Calculated properties

When tetragonal Hf2SnSiO8 [I-4m2, No. 119] ((001) biaxial strain, ε = +1.5%) is calculated with GGA-PBE, the static dielectric constant ε_0 is 36.4.
We ran DFT-LDA on monoclinic TiTa2Ge2Si4 [C2, No. 5] and found that its calculated bandgap energy is 0.00 eV.
We ran PBE0@PBE on orthorhombic As3N5 [Imm2, No. 44] ((100) biaxial strain, ε = +2.4%) and found that its calculated minimum direct band gap is 3.626 eV.
When hcp Au [P63/mmc, No. 194] is calculated with GGA-PBE (remark: doubtful), the avg. NN distance r_NN is 2.943 Å and the mean distance between the gold site and the 12 closest atoms is 2.955 Å.
When trigonal Nb2Mo2CP3 [P3m1, No. 156] is calculated with vdW-DF, the formation energy is -0.53 eV per atom.
When SnGeS2 [Pmc21] is calculated with DFT-LDA (remark: without LO-TO splitting), the ω_max(Γ) is 309 cm-1.
We ran DFT-LDA on trigonal CrSSe [P3m1, No. 156] ((0001) biaxial strain, ε = -1.5%) and found that its average DOS within approximately ±0.2 eV of the Fermi level is 0.595 states/eV per atom, its mean carrier speed at the Fermi energy is 3.068 10⁵ m/s, its spin polarization around the Fermi energy is 80.98 % and its maximum atom-resolved spin moment is 2.234 μ_B.
We ran PBE+D3(BJ) on rhombohedral BiSbSe3 [R3m, No. 160] ((0001) biaxial strain, ε = -0.5%) (remark: without LO-TO splitting) and found that its ω_max(Γ) is 195 cm-1.